Computed values

| formula | space group | system | functional | remark | principal ¹⁷O hyperfine value (smallest in size) [MHz] | principal ¹⁷O hyperfine value (middle in size) [MHz] | principal ¹⁷O hyperfine value (largest in size) [MHz] | core-polarization part of the isotropic ¹⁷O hyperfine coupling [MHz] |
|---|---|---|---|---|---|---|---|---|
| monoclinic HfO2 | - | Hg_Hf, charge -3, spin 1/2, about C1 symmetry, nucleus: O with 3 Hf at 2.06 to 2.12 Å, 2.39 Å from the atom with the most spin | HSE06 | this charge is never the stable one | -92.2 | -92.4 | -115 | 4.57 |
| alpha-Al2O3 | - | Cu_i–Mg_Al complex, charge -1, spin 1/2, about C3 symmetry, nucleus: O with 3 Al at 1.79 to 1.85 Å and 1 Mg at 2.20 Å, 1.79 Å from the atom with the most spin, mean of 3 alike | HSE06 | this charge is never the stable one | -28.2 | -28.3 | -36.3 | 1.34 |
| HfZrO4 | Pc | H_i–Sr_Hf complex, polar orthorhombic phase, Hf and Zr in alternate (001) planes, charge 0, spin 1/2, about C1 symmetry, nucleus: O with 1 O at 2.08 Å, 1 Hf at 2.09 Å, 1 Zr at 2.10 Å and 1 Sr at 2.32 Å, with the most spin | HSE06 | this charge is never the stable one | 39.6 | 40.6 | -250 | 83.0 |
| beta-Ga2O3 | - | Cl_O–Ca_Ga complex, charge +2, spin 1, on the Ga site with 4 O at a mean 1.84 Å and the O site with 3 Ga at a mean 1.91 Å, about C1 symmetry, nucleus: O with 3 Ga at 1.89 to 2.04 Å, 5.38 Å from the atom with the most spin | HSE06 | - | 17.4 | 17.7 | -116 | 38.5 |